Simulation summary

[r²SCAN+U ΔSCF] BaSiN2 (Cmce, No. 64): Ce³⁺ Stokes shift = 0.73 eV
[r2SCAN] ScPrS3 (Pnma, No. 62): bulk elastic modulus = 80 GPa
[r2SCAN] Mn4Zr3Ge4 (Immm, No. 71): theoretical energy gap = 0.00 eV
[PBEsol] rock-salt TiC (Fm-3m), (100) surface: work function φ = 4.64 eV [lab value: work function 3.8 eV ((100) face)]
[optB86b-vdW] Pt2Rb2Ge (R-3m, No. 166): mass per unit volume = 5.96 g/cc, decomposition energy (negative if stable) = 56 meV/atom, DOS at E_F = 0.48 per eV per atom
[r²SCAN+rVV10] Pd4Mg7Ca3 (C2/m, No. 12): net spin moment = 0.00 μ_B/atom
[a search for hops corrected in HSE06 (with a learned potential, which alone relaxed some or all structures)] Na2FeCl4 (Pbam), ion: Na, by: vacancy, directions: 1: E_m(V_Na) along the lowest-barrier path (HSE06) = 0.19 eV
[the study of adsorption in BEEF-vdW (on RPBE's structures)] Co3Fe5 (Im-3m, No. 229), (1 1 0)-oriented surface: BEEF-vdW ensemble uncertainty in the O adsorption energy = 0.21 eV
[r2SCAN] Au2Mg5 (P6_3/mmc, No. 194): E_form = -0.46 eV/atom
[r²SCAN+rVV10] MgHg4Te5 (I-4): mean specific surface energy of the Wulff polyhedron = 0.28 J/m^2, fraction of the Wulff shape covered by the predominant {hkl} family = 52 %, degree of flatness of the equilibrium particle shape = 1, elongation of the Wulff shape = 1.21, equilibrium morphology sphericity = 0.91, formation energy of a 5 nm nanoparticle = -0.245 eV/atom
[the study of adsorption in HSE06 (starting from r²SCAN's structures)] Al4Ag8Sr (I4/mmm, No. 139), (1 0 0)-oriented surface: energy of adsorption of COOH from the Heyd–Scuseria–Ernzerhof (HSE06) functional = -1.30 eV, adsorption energy of COOH relative to that of HCOO at the HSE06 level = 1.176 eV, energy of adsorption of HCOO from the Heyd–Scuseria–Ernzerhof (HSE06) functional = -2.48 eV
[r2SCAN] MoTc2B (Cmcm), (041) surface: surface energy = 3.27 J/m^2
[r²SCAN+rVV10] Sc2HfN (Immm), (105) surface: surface energy = 1.73 J/m^2
[r²SCAN+rVV10] CsI2 (I4/mmm, No. 139), (3 1 0)-oriented surface: surface energy = 0.19 J/m^2
[r2SCAN] CoHfSi (Pnma, No. 62), (1 0 1)-oriented surface: work function φ = 3.62 eV
[r²SCAN+rVV10] MgPbI4 (P2/m, No. 10): cell volume per atom = 38.5 A^3/atom